DFT results

With HSE06-D3(BJ)//r²SCAN+rVV10, we obtain for the reaction Hf(CO)2* + 4 F* → Hf vacancy + HfF4(CO)2(g) at a top Hf atom (originally bonded to 6 F) on a-HfOF2 (surface unit cell of 1.39 nm²) (remark: not checked against measurements; a state may be metastable; one site of one small amorphous model) an etch product desorption energy of 2.70 eV.
Calculations on the reaction Zr(acac)* + 3 F* → Zr vacancy + ZrF3(acac)(g) at a top Zr atom (originally bonded to 6 F; already out on the surface, 6.4 Å from its lattice site) on m-ZrO2(-111) fluorinated to 18.0 F per nm² (after surface restructuring, in a cell of 1.33 nm²) with RPBE//r²SCAN+rVV10 (remark: not checked against measurements; includes a rearrangement of the surface; the surface has many rebuilt forms, and lower ones may exist; the surface is metastable, as it has a lower form) yield an etch product desorption energy of 0.49 eV.
Calculations on the reaction ScI2* + F* → Sc vacancy + ScFI2(g) at a top Sc atom (originally bonded to 5 F) on fivefold site of ScF3(100) (surface unit cell of 1.62 nm²) with HSE06-D3(BJ)//r²SCAN+rVV10 (remark: not checked against measurements; a state may be metastable; includes a rearrangement of the surface; the vacancy's form may be peculiar to r2SCAN+rVV10) yield an etch product desorption energy of 6.10 eV.
With rev-vdW-DF2//r²SCAN+rVV10, we obtain for the reaction Al(CO)2* + 3 F* → Al vacancy + AlF3(CO)2(g) at a top Al atom (originally bonded to 5 F) on α-AlF3(11-20) (1.39 nm² cell) (remark: not checked against measurements; a state may be metastable) an etch product desorption energy of 3.18 eV.
Calculations on the reaction Mg(dmae)2* → Mg vacancy + Mg(dmae)2(g) (dmae = 2-dimethylaminoethoxide) at a top Mg atom (originally bonded to 5 Cl) on (10-14) MgCl2 surface (surface unit cell of 1.56 nm²) with ωB97M-V//r²SCAN+rVV10 (remark: not checked against measurements) yield an etch product desorption energy of 4.94 eV.
Calculations on the reaction HfH4* → Hf vacancy + HfH4(g) at a top Hf atom (originally bonded to 6 F) on a-HfF4 (surface unit cell of 1.39 nm²) with RPBE//r²SCAN+rVV10 (remark: not checked against measurements; includes a rearrangement of the surface; one site of one small amorphous model) yield an etch product desorption energy of 2.71 eV.
With ωB97M-V//r²SCAN+rVV10, we obtain for the reaction Mn(THF)* + 2 Cl* → Mn vacancy + MnCl2(THF)(g) at a top Mn atom (originally bonded to 5 Cl) on (10-14) MnCl2 surface (surface unit cell of 1.58 nm²) (remark: not checked against measurements) an etch product desorption energy of 3.10 eV.
Calculations on the reaction AlCl3(N2H4)2* + 3 H* (on O) → Al vacancy holding 3 H + AlCl3(N2H4)2(g) at a top Al atom (originally bonded to 3 O) on bare α-Al2O3(0001) (1.37 nm² cell) with RPBE//r²SCAN+rVV10 (remark: not checked against measurements; a state may be metastable) yield an etch product desorption energy of 1.95 eV.
With r²SCAN+rVV10, we obtain for the reaction Sn(NH3)* + 4 F* → Sn vacancy + SnF4(NH3)(g) at a top Sn atom (originally bonded to 5 O and 1 F) on fluorinated rutile SnO2(110) (9.3 F/nm²) (surface unit cell of 1.29 nm²) (remark: not checked against measurements; a state may be metastable; sensitive to the slab's thickness) an etch product desorption energy of 5.64 eV.
Calculations on the reaction Zr(HCOO)* + 3 F* → ZrF3(HCOO)(g) at the added Zr atom (originally bonded to 6 F) on β-ZrF4(100) plus one ZrF4 formula unit (surface unit cell of 1.54 nm²) with rev-vdW-DF2//r²SCAN+rVV10 (remark: not checked against measurements) yield an etch product desorption energy of 1.87 eV.
With r²SCAN+rVV10, we obtain for the reaction Ba(CO)2* + 2 F* → Ba vacancy + BaF2(CO)2(g) at a top Ba atom (originally bonded to 7 F) on (111) BaF2 surface (surface unit cell of 1.48 nm²) (remark: not checked against measurements; a state may be metastable) an etch product desorption energy of 5.84 eV.
With rev-vdW-DF2//r²SCAN+rVV10, we obtain for the reaction CrCl2* + F* → Cr vacancy + CrFCl2(g) at a top Cr atom (originally bonded to 5 F) on fivefold site of CrF3(01-12) (surface unit cell of 1.27 nm²) (remark: not checked against measurements; a state may be metastable; includes a rearrangement of the surface; its electronic state is in doubt) an etch product desorption energy of 4.62 eV.
With RPBE//r²SCAN+rVV10, we obtain for the reaction Sn(NMe2)4* → Sn vacancy + Sn(NMe2)4(g) at a top Sn atom (originally bonded to 6 F) on (001) SnF4 surface (surface unit cell of 1.65 nm²) (remark: not checked against measurements; a state may be metastable) an etch product desorption energy of 1.18 eV.
Calculations on the reaction La(PEt3)* + 3 Cl* → La vacancy + LaCl3(PEt3)(g) at a top La atom (originally bonded to 8 Cl) on (10-10) LaCl3 surface (surface unit cell of 1.96 nm²) with ωB97M-V//r²SCAN+rVV10 (remark: not checked against measurements) yield an etch product desorption energy of 5.52 eV.
Calculations on the reaction SrI2* → Sr vacancy + SrI2(g) at a top Sr atom (originally bonded to 7 F) on (111) SrF2 surface (surface unit cell of 1.29 nm²) with r²SCAN+rVV10 (remark: not checked against measurements; a state may be metastable) yield an etch product desorption energy of 6.30 eV.
With r²SCAN+rVV10, we obtain for the reaction Cu(OH)* + Cl* → Cu vacancy + CuCl(OH)(g) at a top Cu atom (originally bonded to 4 Cl) on (001) CuCl2 surface (surface unit cell of 1.67 nm²) (remark: not checked against measurements; a lower magnetic state may exist) an etch product desorption energy of 3.84 eV.
Calculations on the reaction Zn(hfac)2* → Zn vacancy + Zn(hfac)2(g) at a top Zn atom (originally bonded to 5 F) on ZnF2(101) (1.32 nm² cell) with HSE06-D3(BJ)//r²SCAN+rVV10 (remark: not checked against measurements; a state may be metastable; a structure isn't fully relaxed) yield an etch product desorption energy of 2.78 eV.
With HSE06-D3(BJ)//r²SCAN+rVV10, we obtain for the reaction TiH2* + 2 F* → Ti vacancy + TiH2F2(g) at a top Ti atom (originally bonded to 4 O and 2 F) on fluorinated anatase TiO2(101) (10.3 F nm⁻²) (surface unit cell of 1.16 nm²) (remark: not checked against measurements; a state may be metastable) an etch product desorption energy of 4.47 eV.
With r²SCAN+rVV10, we obtain for the reaction MgCl2(DME)* + 2 H* (on O) → Mg vacancy holding 2 H + MgCl2(DME)(g) (DME = 1,2-dimethoxyethane) at a top Mg atom (originally bonded to 5 O) on bare MgO(100) (1.41 nm² cell) (remark: not checked against measurements; a state may be metastable) an etch product desorption energy of 2.84 eV.
Calculations on the reaction Cu(TMEDA)* + Cl* → Cu vacancy + CuCl(TMEDA)(g) (TMEDA = tetramethylethylenediamine) at a top Cu atom (originally bonded to 3 Cl) on (110) CuCl surface (surface unit cell of 1.60 nm²) with ωB97M-V//r²SCAN+rVV10 (remark: not checked against measurements; the whole slab distorted, so it may not be the real surface) yield an etch product desorption energy of 1.82 eV.
Calculations on the reaction In(en)* + 3 F* → In vacancy + InF3(en)(g) (en = ethylenediamine) at a top In atom (originally bonded to 6 F) on (01-12) InF3 surface (surface unit cell of 1.17 nm²) with ωB97M-V//r²SCAN+rVV10 (remark: not checked against measurements) yield an etch product desorption energy of 5.08 eV.